TaNbO5 in Cm; r2SCAN meta-GGA; shortest center-to-vertex distance in the Ta coordination polyhedron 1.844 angstrom; maximum distance from Ta to its first-shell neighbors 2.176 angstrom
VTaTiSi6 in P2; r2SCAN meta-GGA; shortest center-to-vertex distance in the Ta coordination polyhedron 2.588 angstrom; maximum distance from Ta to its first-shell neighbors 2.727 angstrom
Nb4Ta2HfN7 in Cm; GGA-PBE; shortest center-to-vertex distance in the Ta coordination polyhedron 2.118 angstrom; maximum distance from Ta to its first-shell neighbors 2.259 angstrom
TaTi2HfSi8 in Pm; r2SCAN meta-GGA; shortest center-to-vertex distance in the Ta coordination polyhedron 2.625 angstrom; maximum distance from Ta to its first-shell neighbors 2.824 angstrom